Simulation summary

compound, space group, system, theory, remark, result
GdNi4As2, P42/mnm, -, MS1, -, mean density of states in a window of roughly ±0.4 eV centred on EF 0.742 states/eV per atom; spin polarization near the Fermi level -6.76 %; highest spin magnetic moment among all atomic sites 6.882 Bohr magnetons
PtNiSi2, P2_1/m, -, DFT (LDA), -, computed energy gap 0.0 eV
CoPSe (001), P2_13, 13.8 Å thick film, DFT (PBEsol), -, electron affinity 4.8 eV
Ag2SnTe3, Fdd2, -, PET-OMat-S (machine-learned potential), -, volume per atom 34 Å3/atom
NbWGe2Si2, P4mm, "neutral vacancy on the Si sublattice (next to 1 Ge, 1 Nb, 4 Si and 4 W), 24-atom supercell", MS-B86bl, -, mean density of states in a window of roughly ±0.4 eV centred on EF 0.382 states/eV per atom
TiRhZn (11-20), P-3m1, 4.3 Å thick film, hybrid DFT (HSE06), -, electron work function 3.9 eV
TaSe2, R-3m, -, r²SCAN+D3(BJ), -, mean density of states in a window of roughly ±0.4 eV centred on EF 0.466 states/eV per atom; G_Hill 24.31 GPa; E_Hill 61.07 GPa; single-crystal elastic constant C11 137.6 GPa; single-crystal elastic constant C12 27.25 GPa; single-crystal elastic constant C13 10.62 GPa
K2CuBr3, Pnma, "Se on the Br site (site 1 of 3), 1/24 substitution", DFT (PBEsol), -, computed widest DOS gap near the Fermi level EF 1.856 eV; computed energy gap between occupied and unoccupied states 0.000 eV
Ti5NbC2N4, P3m1, "neutral Ti vacancy (site 3 of 5), 48-atom cell, from the pure elements", hybrid DFT (HSE06), doubtful: it includes the strain energy of another functional's geometry, E_f 3.0 eV
TiMo3C2N2, P3m1, "B substituting for C (next to 3 Mo and 3 Ti), 1 in 8", DFT (r2SCAN), -, mean density of states in a window of roughly ±0.4 eV centred on EF 0.329 states/eV per atom; spin polarization near the Fermi level -4.39 %; total spin moment ms of the cell 3.651 Bohr magnetons; highest spin magnetic moment among all atomic sites 0.523 Bohr magnetons
In4AlN3P2 (11-20), R3m, 5.5 Å thick film, DFT (r2SCAN), -, ionization potential 5.0 eV
Cd4ZnSeTe4 (010), Cm, 8.9 Å thick film, DFT (PBEsol), -, surface energy per unit area 0.3 J/m²
Sc4GaAlN2, P-6m2, -, hybrid DFT (HSE06), -, computed energy gap 0.0 eV
Hf3RuZn2 (110), P4/mmm, 9.1 Å thick film, DFT (r2SCAN), -, electron work function 4.3 eV
YTaO4, I4_1/amd, -, HSE06+BSE, -, lowest direct exciton binding energy 1.067 eV; photon energy of the first optically allowed exciton resonance 5.320 eV; n(589 nm) with excitonic effects 1.973
Ti4MoNi (110), P4/mmm, 4.4 Å thick film, DFT (r2SCAN), -, mean density of states in a window of roughly ±0.2 eV centred on EF 1.170 states/eV per atom
MgLa2SnO6, R-3, -, DFT (r2SCAN), -, a 5.707 angstrom; c-axis lattice parameter 13.70 angstrom
MgLa2Pt3Zn4, P-4m2, "neutral interstitial Zn, 30-atom supercell", hybrid DFT (HSE06), -, mean density of states in a window of roughly ±0.4 eV centred on EF 0.422 states/eV per atom
MgZn5S5Te, P3m1, "As substituting for S (site 5 of 5), 1 in 15", r²SCAN+D4, doubtful, total spin moment ms of the cell 0.500 Bohr magnetons; highest spin magnetic moment among all atomic sites 0.065 Bohr magnetons
PdNb2Te6, -, "Ir substituting for Nb in a sheet, 1 in 6", hybrid DFT (HSE06), doubtful: it includes the strain energy of another functional's geometry, ΔE_sub 1.6 eV
TaIr (001), I4_1/amd, 10.4 Å thick film, DFT (r2SCAN), -, mean nearest-neighbor separation 2.734 angstrom; slab thickness between the outermost nuclei 8.650 angstrom; closest atom–atom distance 2.692 angstrom
SrZn2InGa (100), I4mm, 4.4 Å thick film, HSE12s, -, computed energy gap 0.0 eV
MgY2F8 (110), C2/m, 11.0 Å thick film, HISS, doubtful: it includes the strain energy of another functional's geometry, surface energy per unit area 1.1 J/m²
ZnTe, P6_422, "Cr on the Zn site, 1/12 substitution", DFT (LDA), doubtful: it includes the strain energy of another functional's geometry, ΔE_sub 1.6 eV